First-principles data

Task: estimate the r2SCAN ΔSCF on r2SCAN+rVV10 geometries result for a surface Al atom (bonded to F and 3 O; 1.6 Å below the adsorbate-free surface's top heavy atom) beside intact adsorbed ClF3 on F/a-Al₂O₃ at 7.2 F atoms nm⁻² (adsorbed at an areal density of 0.90/nm²) (remark: its lab check passed, but had no case like this; one small patch, and a learned potential made the glass; the surface is metastable, as it has a lower form; partly dissociated, with a bond stretched by over 18%; a bond of the surface opens).
Answer: core-level Al 2p3/2 binding-energy shift (relative to the substrate's own line) -0.11 eV, initial-state part of the Al 2p3/2 shift (relative to the substrate's own line) -0.54 eV and final-state (screening) part of the Al 2p3/2 shift (relative to the substrate's own line) 0.43 eV

Task: estimate the r2SCAN ΔSCF on r2SCAN+rVV10 geometries result for a surface Al atom (bonded to 6 Ru and 3 Al, and to Cl of the adsorbate; level with the adsorbate-free surface's top heavy atom; one of 3 alike) beside reacted SiMeCl3 (split into CH3Si (on Al and Ru) and 3 × Cl (on Al and Ru)) on pristine RuAl (110) facet (adsorbed at an areal density of 1.00/nm²) (remark: its lab check passed, but had no case like this; other products may be lower).
Answer: core-level Al 2p3/2 binding-energy shift (relative to the substrate's own line) 0.63 eV, initial-state part of the Al 2p3/2 shift (relative to the substrate's own line) 0.76 eV and final-state (screening) part of the Al 2p3/2 shift (relative to the substrate's own line) -0.13 eV